First-principles data

[r2SCAN with semicore states] amorphous mixed oxide of indium, gallium and zinc in the atomic proportions 3:2:1, In atom (bonded to 5 O at 2.08 to 2.31 Å), quenched structure 7, no defects (remark: such values missed their lab check, which had only other elements; a learned potential made the glass; the sign means little, as η is near 1): quadrupole coupling constant C_Q of ¹¹⁵In = 276 MHz
[DFT (r2SCAN)] V in fcc Rh at the Σ = 11 symmetric tilt boundary, GB plane (113), rotation axis [1-10], Γ = 1/0.84 atoms/nm² (remark: not checked against measurements): free-surface segregation energy, ΔE_seg^FS, relative to substitutional solute in bulk Rh, with the solute where cleavage leaves it (negative = segregation favored) = 0.16 eV
[r2SCAN with semicore states] amorphous mixed oxide of indium, gallium and zinc in the atomic proportions 1:1:4, Zn atom (bonded to 4 O at 1.96 to 2.00 Å), quenched structure 6, no defects (remark: such values missed their lab check; a learned potential made the glass): ⁶⁷Zn quadrupole coupling constant (C_Q) = -20.2 MHz
[hybrid DFT (HSE06)] HfSiO4 (I41/amd), F on O's site next to N on O's site, charge +1, spin 1/2, about Cs symmetry, nucleus: Hf with 6 O at 2.05 to 2.24 Å, 1 N at 2.19 Å and 1 F at 2.61 Å, 2.19 Å from the atom with the most spin (remark: the isotropic part lacks core polarization): ¹⁷⁷Hf HFC principal value Aii (lowest in magnitude) = -22.3 MHz, intermediate-magnitude principal value of the ¹⁷⁷Hf hyperfine tensor = -23.4 MHz, largest-magnitude principal value of the ¹⁷⁷Hf hyperfine tensor = -26.7 MHz